Relaxed structures from a DFT study of Ga on Al's site near the interface of amorphous Al2O3 on amorphous In3GaZn2O8

They can include metastable forms and reference structures, such as a clean host or a free molecule. Learned potentials proposed many of the starting structures, and made any amorphous part.

A periodic cell (Al51Ga11In30O158Zn20, charge -1, net moment 1 μB), relaxed in r2SCAN:
270
Lattice="11 0 0 0 11 0 0 0 26.1985" pbc="T T T"
O 7.544 9.48 0.228
O 0.334 10.068 0.197
In 8.216 3.53 0.418
O 5.531 7.171 0.606
In 2.557 3.745 0.651
Zn 6.958 0.247 0.816
Zn 3.599 0.339 0.776
O 9.222 5.194 0.995
Ga 5.724 5.282 1.042
O 5.971 3.188 1.139
In 3.454 7.461 1.105
O 1.3 7.732 1.147
In 9.393 9.102 1.084
O 3.85 5.225 1.41
In 0.093 6.016 1.436
Zn 0.04 2.412 1.634
O 9.17 2.246 1.708
O 3.267 9.672 1.732
O 3.283 2.035 1.905
Zn 1.331 9.717 1.961
O 1.029 3.979 2.264
O 5.852 0.118 2.411
O 9.446 7.49 2.411
O 0.857 0.785 2.562
O 8.851 10.527 2.559
O 6.525 5.635 2.739
Zn 8.458 5.731 2.716
In 5.329 2.121 2.794
O 3.921 7.263 3.162
Zn 4.133 5.198 3.423
Ga 10.317 0.085 3.522
Ga 2.335 1.537 3.473
Zn 8.865 2.731 3.541
O 0.569 6.508 3.615
O 0.241 9.435 3.634
In 4.275 9.451 3.577
O 7.158 1.968 3.94
O 9.439 4.511 4.01
Ga 10.194 7.732 4.13
In 7.259 10.701 4.149
O 4.714 3.53 4.194
O 6.159 8.918 4.178
O 3.556 0.375 4.266
In 0.647 4.431 4.322
Zn 2.309 7.123 4.313
O 10.046 1.511 4.604
In 6.422 6.889 4.581
O 2.655 5.288 4.818
O 1.771 2.579 4.885
O 8.546 7.132 5.019
O 2.95 8.72 5.232
Zn 1.181 9.491 5.383
In 6.31 2.88 5.632
O 8.854 10.165 5.561
O 6.848 4.998 5.683
O 10.855 8.095 5.907
O 6.335 0.483 5.982
Zn 4.302 0.501 6.05
In 8.959 4.996 6.068
In 3.142 3.907 6.206
O 0.11 4.841 6.314
O 5.163 6.945 6.281
In 9.162 1.046 6.474
Zn 1.187 1.588 6.524
O 4.506 2.378 6.608
O 8.138 2.956 6.745
In 8.88 8.418 6.861
O 1.198 10.657 6.87
Zn 0.389 6.566 7.083
In 3.885 8.259 7.149
Zn 5.869 5.492 7.327
O 10.624 1.961 7.53
O 4.288 10.31 7.627
O 2.119 2.85 7.738
O 9.367 6.433 7.663
O 1.787 7.757 7.891
O 7.169 8.748 8.017
In 6.424 10.762 8.007
O 4.174 4.723 8.078
Ga 0.934 9.471 8.225
O 8.354 0.56 8.382
In 3.995 2.552 8.7
O 10.177 9.156 8.801
O 5.944 1.718 8.906
In 7.784 2.776 8.852
O 6.835 4.823 8.922
In 0.378 3.034 9.094
Zn 8.639 5.607 9.258
O 4.369 8.041 9.276
O 9.45 3.861 9.718
Zn 2.291 7.493 9.834
O 1.8 9.667 9.856
In 3.934 10.129 9.873
O 3.227 1.106 10.016
In 6.569 8.185 9.958
In 4.837 5.207 10.054
In 9.258 0.064 10.173
O 6.056 10.238 10.221
Ga 10.171 8.047 10.35
O 10.819 1.377 10.418
O 1.818 3.732 10.411
O 8.516 7.196 10.434
Zn 1.456 0.444 10.671
O 4.635 3.251 10.721
O 0.545 6.903 10.65
Zn 5.962 1.642 10.915
O 7.952 1.677 10.883
O 3.21 6.292 11.075
O 6.031 6.478 11.188
O 9.876 9.512 11.533
Ga 3 2.723 11.552
In 9.271 2.937 11.843
In 1.433 5.293 11.868
O 3.728 9.534 12.008
Zn 7.889 6.356 12.151
O 2.093 1.272 12.332
In 4.491 7.478 12.295
O 10.83 4.031 12.487
O 6.257 8.592 12.648
O 5.289 1.242 12.68
O 8.001 4.516 12.66
Zn 5.523 10.36 12.732
O 2.889 4.042 12.854
O 10.015 1.403 13.317
Ga 9.926 8.945 13.3
O 8.704 7.547 13.513
Ga 0.835 1.436 13.615
In 2.449 9.471 13.633
O 0.624 8.364 13.748
O 3.393 7.533 14
O 0.941 5.64 14.086
Ga 5.882 2.026 14.203
Al 10.967 4.212 14.217
O 5.663 3.879 14.254
Al 7.488 4.185 14.305
Zn 3.825 4.463 14.367
O 7.688 2.398 14.499
In 7.136 8.537 14.549
O 1.295 10.936 14.581
O 6.349 10.483 14.651
O 0.94 2.859 14.766
O 9.398 9.912 14.817
Al 0.759 7.089 14.973
In 9.153 1.071 15.222
O 9.497 4.444 15.208
O 7.287 5.667 15.373
O 3.066 9.392 15.715
Al 3.64 7.644 15.835
O 5.236 1.575 15.936
O 4.038 5.769 15.884
O 10.215 7.251 15.88
O 5.615 7.682 15.898
Al 8.955 5.992 16.003
O 1.929 6.913 16.25
Al 6.142 0.072 16.278
O 3.008 3.529 16.291
Al 9.759 8.957 16.303
Al 1.817 10.522 16.262
Al 5.754 5.85 16.376
Al 1.237 2.639 16.53
O 8.075 8.436 16.601
O 10.399 2.05 16.719
Al 2.375 5.203 16.683
O 7.827 0.386 16.792
O 2.075 1.135 16.875
O 0.275 9.728 16.936
Al 4.535 2.875 16.959
O 0.658 4.335 17.031
O 5.717 4.193 17.235
Al 9.765 3.628 17.301
Al 6.514 8.283 17.449
O 5.474 9.857 17.361
O 8.877 5.219 17.604
O 8.03 2.915 17.767
O 6.578 6.439 17.939
O 3.868 7.758 17.862
Al 7.248 4.479 18.128
O 2.581 10.261 18.224
Al 7.904 1.266 18.322
Al 4.08 9.415 18.334
O 2.552 5.313 18.442
O 4.191 2.05 18.46
Al 2.534 1.141 18.707
Al 0.821 9.639 18.669
O 1.427 2.591 18.775
Al 2.7 6.977 18.932
O 10.191 3.516 19.133
Al 1.092 4.391 19.054
O 1.319 8.02 19.147
O 6.452 0.659 19.154
O 6.824 8.669 19.183
O 10.136 9.111 19.279
O 9.304 0.912 19.353
O 0.037 5.778 19.436
O 0.766 0.233 19.54
Al 10.864 1.879 19.493
Ga 7.203 6.915 19.739
O 7.486 4.702 19.891
Al 9.425 5.038 19.922
Al 10.676 7.461 19.907
Al 5.051 1.585 19.971
O 8.954 6.816 20.095
O 4.507 9.391 20.131
Al 6.353 10.063 20.271
Al 9.45 10.384 20.254
O 3.317 0.917 20.404
O 3.38 6.824 20.553
O 1.81 4.337 20.892
O 5.853 6.398 20.888
O 5.882 2.85 20.984
O 7.942 10.261 21.067
O 0.412 1.933 21.246
Al 6.122 4.645 21.311
Al 4.778 7.803 21.3
Al 0.927 0.222 21.447
O 5.533 0.391 21.373
O 2.047 9.848 21.533
Al 3.76 10.516 21.474
O 9.835 4.638 21.611
Al 2.914 5.519 21.638
O 0.144 7.455 21.62
O 10.385 10.434 21.728
O 6.155 8.793 21.935
Al 1.335 3.121 22.078
O 4.329 4.591 22.199
Al 6.485 1.688 22.317
Al 1.676 8.18 22.392
Al 0.087 5.774 22.512
O 3.593 8.305 22.591
Al 7.517 9.601 22.647
O 8.146 2.309 22.69
O 7.158 4.875 22.821
O 1.863 6.32 22.811
O 2.728 2.432 22.994
Al 8.802 4.127 22.962
O 0.61 4.063 23.336
O 3.947 10.934 23.286
O 0.986 0.442 23.419
Al 10.416 10.023 23.425
O 6.967 0.093 23.545
Al 4.108 3.418 23.508
O 8.941 8.922 23.459
O 5.554 2.405 23.684
O 9.767 5.906 23.735
Al 2.618 0.88 23.873
O 0.711 8.829 23.854
O 4.953 6.435 24.069
Al 6.505 5.769 24.227
Al 4.095 7.903 24.218
Al 8.553 1.565 24.271
Al 9.197 7.396 24.405
Al 5.37 10.803 24.35
O 9.806 0.341 24.564
O 9.318 3.374 24.595
O 7.502 7.128 24.827
O 5.338 9.098 24.809
Al 0.05 3.849 24.973
O 3.972 3.392 25.291
O 2.767 8.043 25.343
Al 0.508 0.606 25.367
O 2.326 0.622 25.55
O 7.436 1.794 25.643
Al 5.651 2.583 25.587
O 6.555 4.616 25.568
Al 0.973 8.411 25.621
O 5.157 0.767 25.823
O 10.216 7.779 25.781
Al 6.506 8.223 25.825
O 0.425 2.328 25.862
O 0.995 4.958 25.965

A periodic cell (Al51Ga11In30O158Zn20), relaxed in r2SCAN:
270
Lattice="11 0 0 0 11 0 0 0 26.1985" pbc="T T T"
O 7.543 9.468 0.246
O 0.335 10.061 0.214
In 8.239 3.513 0.404
In 2.559 3.741 0.649
O 5.546 7.16 0.627
Zn 6.938 0.23 0.815
Zn 3.598 0.332 0.777
O 9.225 5.178 1.014
Ga 5.734 5.269 1.049
In 3.469 7.451 1.109
In 9.396 9.101 1.087
O 5.976 3.185 1.152
O 1.315 7.725 1.162
O 3.857 5.215 1.419
In 0.091 6.021 1.428
Zn 0.05 2.414 1.632
O 9.181 2.236 1.715
O 3.274 9.668 1.743
O 3.294 2.03 1.913
Zn 1.339 9.71 1.963
O 1.04 3.973 2.275
O 5.853 0.106 2.432
O 9.448 7.486 2.417
O 0.866 0.785 2.567
O 8.856 10.515 2.575
Zn 8.46 5.723 2.723
In 5.335 2.115 2.797
O 6.527 5.629 2.759
O 3.938 7.258 3.171
Zn 4.133 5.185 3.423
Ga 10.329 0.088 3.513
Ga 2.342 1.538 3.474
Zn 8.871 2.728 3.539
O 0.574 6.508 3.623
O 0.247 9.435 3.637
In 4.287 9.452 3.575
O 7.164 1.965 3.943
O 9.444 4.504 4.021
Ga 10.197 7.731 4.13
O 4.716 3.521 4.204
O 6.159 8.918 4.208
In 7.269 10.697 4.153
O 3.554 0.37 4.274
In 0.653 4.432 4.322
Zn 2.317 7.12 4.3
O 10.048 1.501 4.607
In 6.422 6.885 4.58
O 2.663 5.287 4.826
O 1.776 2.576 4.886
O 8.545 7.129 5.022
O 2.954 8.716 5.228
Zn 1.187 9.487 5.379
In 6.318 2.877 5.632
O 8.849 10.159 5.577
O 6.854 4.994 5.687
O 10.853 8.097 5.908
Zn 4.309 0.502 6.049
O 6.342 0.485 5.982
In 8.964 4.992 6.07
In 3.149 3.894 6.199
O 0.117 4.842 6.314
O 5.164 6.933 6.279
In 9.17 1.041 6.476
Zn 1.187 1.588 6.521
O 4.518 2.376 6.613
O 8.141 2.95 6.745
In 8.882 8.41 6.861
O 1.196 10.657 6.863
Zn 0.395 6.567 7.074
In 3.893 8.258 7.136
Zn 5.87 5.481 7.325
O 10.626 1.975 7.523
O 4.296 10.303 7.612
O 2.127 2.842 7.732
O 9.371 6.426 7.662
O 1.795 7.759 7.873
O 7.17 8.737 8.01
In 6.432 10.756 7.999
O 4.176 4.722 8.078
Ga 0.94 9.47 8.216
O 8.363 0.546 8.377
In 4 2.55 8.702
In 7.787 2.77 8.85
O 10.183 9.153 8.786
O 5.952 1.714 8.902
O 6.837 4.818 8.918
In 0.388 3.026 9.098
Zn 8.643 5.597 9.258
O 4.374 8.041 9.255
O 9.451 3.849 9.702
Zn 2.293 7.501 9.819
O 1.811 9.657 9.843
In 3.947 10.118 9.867
O 3.25 1.087 10.002
In 6.57 8.182 9.951
In 4.836 5.2 10.055
In 9.278 0.068 10.162
O 6.068 10.231 10.191
Ga 10.169 8.047 10.335
O 10.85 1.355 10.39
O 1.844 3.736 10.389
O 8.513 7.2 10.412
O 0.541 6.9 10.615
Zn 1.487 0.438 10.667
O 4.641 3.245 10.715
Zn 5.966 1.619 10.909
O 7.961 1.661 10.866
O 3.213 6.303 11.057
O 6.026 6.488 11.163
O 9.865 9.515 11.509
Ga 3.01 2.739 11.561
In 9.25 2.936 11.845
In 1.438 5.302 11.846
O 3.727 9.537 12.001
Zn 7.89 6.365 12.137
O 2.102 1.287 12.322
In 4.49 7.48 12.293
O 10.846 4.009 12.427
O 7.968 4.515 12.595
O 6.253 8.592 12.635
O 5.296 1.244 12.673
O 2.904 4.07 12.843
Zn 5.509 10.36 12.771
O 10.012 1.395 13.292
Ga 9.921 8.964 13.287
O 8.7 7.565 13.48
Ga 0.831 1.44 13.598
In 2.45 9.475 13.635
O 0.622 8.379 13.72
O 0.916 5.661 14.021
O 3.393 7.535 13.993
Ga 5.883 2.059 14.188
O 5.678 3.905 14.234
Al 10.955 4.225 14.155
Al 7.527 4.21 14.277
Zn 3.838 4.483 14.364
O 7.695 2.409 14.457
In 7.128 8.518 14.548
O 6.341 10.463 14.649
O 1.302 10.951 14.574
O 0.928 2.881 14.733
O 9.401 9.923 14.805
Al 0.75 7.093 14.941
O 9.446 4.49 15.049
In 9.138 1.077 15.206
O 7.277 5.704 15.337
O 3.052 9.39 15.711
O 10.205 7.256 15.848
Al 3.633 7.643 15.838
O 5.234 1.583 15.913
O 4.038 5.772 15.889
O 5.606 7.69 15.901
Al 8.96 5.979 15.954
O 1.916 6.897 16.22
Al 6.132 0.073 16.268
O 3.001 3.531 16.277
Al 9.756 8.961 16.292
Al 1.81 10.529 16.264
Al 5.76 5.855 16.366
Al 1.22 2.647 16.492
O 8.069 8.46 16.592
O 10.383 2.066 16.686
Al 2.368 5.201 16.685
O 7.814 0.399 16.78
O 2.05 1.148 16.876
Al 4.534 2.879 16.947
O 0.27 9.729 16.934
O 0.642 4.323 17.034
O 5.728 4.192 17.215
Al 9.765 3.595 17.374
Al 6.516 8.291 17.448
O 5.467 9.864 17.362
O 8.878 5.186 17.541
O 8.029 2.901 17.801
O 6.591 6.437 17.931
O 3.854 7.761 17.859
Al 7.253 4.478 18.12
O 2.576 10.268 18.215
Al 7.902 1.247 18.328
Al 4.075 9.418 18.337
O 4.194 2.051 18.448
O 2.545 5.312 18.442
Al 2.534 1.149 18.703
Al 0.817 9.633 18.669
O 1.421 2.585 18.811
Al 2.703 6.973 18.941
Al 1.101 4.383 19.075
O 6.451 0.646 19.162
O 10.184 3.502 19.172
O 1.32 8.014 19.15
O 6.823 8.665 19.185
O 10.137 9.098 19.283
O 9.309 0.897 19.355
O 0.032 5.763 19.448
Al 10.87 1.865 19.531
O 0.764 0.217 19.561
Ga 7.208 6.91 19.735
O 7.496 4.706 19.887
Al 10.681 7.452 19.915
Al 5.054 1.583 19.964
Al 9.426 5.031 19.966
O 8.957 6.809 20.107
O 4.508 9.388 20.136
Al 6.356 10.058 20.279
Al 9.457 10.371 20.26
O 3.33 0.913 20.396
O 3.385 6.816 20.559
O 1.818 4.332 20.905
O 5.86 6.397 20.893
O 5.883 2.853 20.979
O 7.947 10.251 21.074
O 0.414 1.918 21.276
Al 6.125 4.646 21.315
Al 4.781 7.801 21.302
O 5.54 0.392 21.384
Al 0.926 0.204 21.463
Al 3.769 10.519 21.477
O 9.838 4.627 21.643
O 0.156 7.441 21.629
O 2.059 9.845 21.553
Al 2.922 5.515 21.652
O 10.386 10.416 21.741
O 6.154 8.795 21.945
Al 1.348 3.11 22.089
O 4.336 4.588 22.214
Al 6.48 1.695 22.309
Al 1.685 8.168 22.403
Al 0.1 5.764 22.537
O 3.6 8.287 22.601
O 8.144 2.293 22.694
Al 7.528 9.588 22.653
O 7.164 4.862 22.828
O 1.874 6.313 22.829
O 2.739 2.413 23.002
Al 8.798 4.091 22.975
O 0.63 4.053 23.349
O 3.957 10.922 23.296
O 0.984 0.425 23.441
Al 10.421 10.005 23.437
Al 4.112 3.407 23.516
O 8.946 8.904 23.473
O 6.995 0.086 23.568
O 5.56 2.395 23.693
O 9.797 5.895 23.772
Al 2.622 0.862 23.883
O 0.715 8.813 23.869
O 4.964 6.425 24.101
Al 6.516 5.756 24.236
Al 4.104 7.894 24.226
Al 8.516 1.501 24.266
Al 9.21 7.382 24.422
Al 5.381 10.794 24.356
O 9.803 0.319 24.58
O 9.32 3.356 24.603
O 7.515 7.111 24.845
O 5.349 9.089 24.82
Al 0.049 3.846 24.975
O 3.978 3.383 25.301
Al 0.507 0.601 25.37
O 2.779 8.041 25.357
O 2.327 0.611 25.561
Al 5.657 2.579 25.596
O 6.566 4.6 25.578
Al 0.984 8.403 25.631
O 7.435 1.779 25.658
O 5.163 0.756 25.836
O 10.226 7.767 25.806
Al 6.514 8.207 25.832
O 0.436 2.325 25.869
O 0.996 4.951 25.978

A periodic cell (Al51Ga11In30O158Zn20), relaxed in HSE06:
270
Lattice="11 0 0 0 11 0 0 0 26.1985" pbc="T T T"
O 7.54 9.462 0.244
O 0.328 10.055 0.21
In 8.241 3.518 0.404
O 5.532 7.183 0.613
In 2.587 3.747 0.664
Zn 6.929 0.221 0.802
Zn 3.598 0.333 0.772
O 9.246 5.162 1.028
Ga 5.744 5.301 1.045
O 5.996 3.188 1.137
In 3.464 7.462 1.1
O 1.31 7.705 1.139
In 9.382 9.084 1.082
O 3.874 5.219 1.417
In 0.104 6.001 1.423
Zn 0.06 2.405 1.618
O 9.188 2.252 1.711
O 3.271 9.666 1.75
O 3.303 2.027 1.919
Zn 1.333 9.706 1.954
O 1.055 3.964 2.276
O 5.864 0.123 2.431
O 9.467 7.482 2.404
O 0.87 0.785 2.577
O 8.863 10.492 2.581
Zn 8.473 5.72 2.729
In 5.365 2.121 2.774
O 6.533 5.666 2.752
O 3.916 7.259 3.152
Zn 4.136 5.168 3.423
Ga 10.332 0.077 3.506
Ga 2.354 1.53 3.481
Zn 8.882 2.701 3.545
O 0.577 6.49 3.611
O 0.255 9.431 3.637
In 4.263 9.434 3.584
O 7.167 1.954 3.953
O 9.447 4.486 4.026
Ga 10.208 7.724 4.113
O 4.742 3.5 4.177
O 6.14 8.926 4.195
In 7.261 10.694 4.159
O 3.528 0.336 4.291
In 0.656 4.425 4.314
Zn 2.321 7.09 4.3
O 10.041 1.468 4.618
In 6.437 6.9 4.586
O 2.676 5.257 4.835
O 1.776 2.57 4.888
O 8.545 7.134 4.998
O 2.942 8.689 5.232
Zn 1.185 9.479 5.391
In 6.312 2.881 5.617
O 8.82 10.166 5.598
O 6.862 4.994 5.681
O 10.839 8.091 5.893
Zn 4.33 0.506 6.047
O 6.349 0.49 5.995
In 8.966 4.972 6.059
In 3.115 3.881 6.23
O 0.116 4.853 6.287
O 5.17 6.937 6.266
In 9.156 1.041 6.489
Zn 1.164 1.587 6.529
O 4.518 2.391 6.61
O 8.114 2.943 6.751
In 8.882 8.4 6.837
O 1.16 10.653 6.873
Zn 0.374 6.571 7.068
In 3.891 8.249 7.122
Zn 5.859 5.468 7.311
O 10.597 2.036 7.493
O 9.346 6.408 7.638
O 4.319 10.28 7.598
O 2.125 2.82 7.758
O 1.785 7.757 7.864
O 7.179 8.737 7.972
In 6.444 10.752 8.001
O 4.166 4.71 8.076
Ga 0.931 9.463 8.224
O 8.364 0.553 8.403
In 4.006 2.527 8.7
In 7.777 2.772 8.849
O 10.182 9.131 8.784
O 5.957 1.711 8.927
O 6.818 4.816 8.918
In 0.363 3 9.112
Zn 8.63 5.589 9.249
O 4.376 8.017 9.217
O 9.431 3.835 9.715
Zn 2.252 7.509 9.817
O 1.829 9.637 9.834
In 3.964 10.087 9.848
In 6.551 8.142 9.87
O 3.288 1.044 9.97
In 4.795 5.216 10.041
In 9.264 0.095 10.196
O 6.073 10.169 10.17
O 10.887 1.298 10.335
Ga 10.131 8.059 10.339
O 1.783 3.774 10.396
O 8.486 7.195 10.405
O 0.503 6.918 10.636
Zn 1.541 0.437 10.661
O 4.589 3.266 10.706
Zn 5.945 1.652 10.924
O 7.963 1.684 10.889
O 3.185 6.322 11.048
O 5.985 6.511 11.134
O 9.824 9.52 11.516
Ga 2.959 2.827 11.569
In 9.2 2.979 11.886
In 1.388 5.339 11.853
O 3.707 9.538 12.01
Zn 7.84 6.416 12.153
O 2.096 1.356 12.302
In 4.459 7.485 12.286
O 10.823 4.008 12.444
O 7.946 4.558 12.631
O 5.337 1.232 12.689
O 6.202 8.556 12.711
O 2.885 4.149 12.845
Zn 5.497 10.343 12.791
O 10.021 1.424 13.308
Ga 9.903 8.981 13.301
O 8.673 7.603 13.5
Ga 0.841 1.464 13.599
O 0.604 8.4 13.745
In 2.447 9.452 13.655
O 0.858 5.692 14.004
O 3.387 7.531 14.002
Ga 5.897 2.044 14.209
Al 10.943 4.232 14.169
O 5.669 3.888 14.257
Al 7.505 4.218 14.302
Zn 3.834 4.473 14.384
O 7.703 2.421 14.459
In 7.106 8.528 14.582
O 1.347 10.974 14.559
O 0.939 2.901 14.741
O 6.347 10.479 14.673
O 9.414 9.954 14.818
Al 0.73 7.103 14.953
O 9.445 4.491 15.082
In 9.142 1.097 15.213
O 7.273 5.7 15.368
O 3.039 9.381 15.722
Al 3.622 7.636 15.847
O 5.246 1.589 15.933
O 4.038 5.777 15.91
O 10.187 7.269 15.863
O 5.602 7.689 15.926
Al 8.956 5.981 15.973
O 1.907 6.882 16.215
Al 6.143 0.081 16.292
O 3.01 3.538 16.285
Al 9.749 8.978 16.295
Al 1.811 10.539 16.262
Al 5.754 5.863 16.395
Al 1.219 2.656 16.501
O 8.059 8.489 16.599
O 10.383 2.082 16.682
Al 2.372 5.202 16.704
O 7.823 0.423 16.789
O 2.046 1.155 16.88
O 0.271 9.737 16.932
Al 4.541 2.886 16.961
O 0.65 4.329 17.043
O 5.73 4.2 17.239
Al 9.77 3.607 17.378
O 5.467 9.867 17.373
Al 6.513 8.296 17.461
O 8.887 5.197 17.563
O 8.038 2.918 17.811
O 6.599 6.443 17.944
O 3.841 7.766 17.865
Al 7.26 4.49 18.132
O 2.575 10.278 18.215
Al 7.908 1.264 18.337
Al 4.069 9.422 18.337
O 4.194 2.058 18.456
O 2.542 5.319 18.456
Al 2.537 1.155 18.706
Al 0.818 9.642 18.667
O 1.423 2.59 18.811
Al 2.696 6.98 18.952
Al 1.097 4.388 19.081
O 6.455 0.66 19.16
O 10.197 3.512 19.175
O 1.318 8.025 19.153
O 6.812 8.663 19.194
O 10.141 9.108 19.281
O 9.317 0.911 19.355
Al 10.877 1.873 19.534
O 0.037 5.772 19.453
O 0.764 0.223 19.562
Ga 7.209 6.914 19.747
O 7.497 4.718 19.896
Al 10.682 7.461 19.916
Al 5.057 1.589 19.969
Al 9.43 5.044 19.961
O 8.961 6.817 20.099
O 4.502 9.397 20.134
Al 6.353 10.065 20.277
Al 9.465 10.383 20.255
O 3.332 0.919 20.395
O 3.39 6.819 20.562
O 1.82 4.339 20.912
O 5.864 6.404 20.909
O 5.883 2.861 20.988
O 7.95 10.259 21.058
O 0.426 1.923 21.275
Al 6.127 4.652 21.328
Al 4.782 7.811 21.302
O 5.542 0.403 21.377
Al 0.93 0.209 21.461
Al 3.769 10.527 21.47
O 9.84 4.637 21.637
O 0.156 7.45 21.627
O 2.062 9.852 21.555
Al 2.923 5.522 21.657
O 10.387 10.427 21.736
O 6.152 8.815 21.931
Al 1.348 3.12 22.092
O 4.333 4.593 22.228
Al 6.488 1.703 22.314
Al 1.683 8.175 22.4
Al 0.097 5.772 22.526
O 3.597 8.291 22.597
Al 7.525 9.608 22.638
O 8.146 2.317 22.701
O 7.163 4.873 22.839
O 1.867 6.321 22.824
O 2.732 2.426 23.016
Al 8.809 4.129 22.986
O 0.621 4.063 23.346
O 3.956 10.937 23.283
O 0.985 0.428 23.434
Al 10.416 10.011 23.427
O 6.988 0.099 23.548
Al 4.115 3.407 23.523
O 8.94 8.918 23.455
O 5.558 2.394 23.696
O 9.775 5.906 23.745
Al 2.619 0.865 23.876
O 0.709 8.82 23.863
O 4.967 6.446 24.103
Al 6.514 5.772 24.24
Al 4.101 7.91 24.223
Al 8.54 1.538 24.264
Al 5.381 10.812 24.336
Al 9.204 7.398 24.402
O 9.804 0.327 24.564
O 9.331 3.368 24.607
O 7.512 7.131 24.83
O 5.346 9.108 24.805
Al 0.068 3.82 24.975
O 3.989 3.382 25.307
Al 0.51 0.585 25.357
O 2.777 8.051 25.354
O 2.328 0.595 25.549
O 7.443 1.792 25.645
Al 5.665 2.572 25.593
O 6.581 4.638 25.595
Al 0.974 8.406 25.624
O 5.17 0.755 25.829
O 10.215 7.78 25.785
Al 6.504 8.219 25.812
O 0.433 2.3 25.858
O 1.01 4.915 25.986
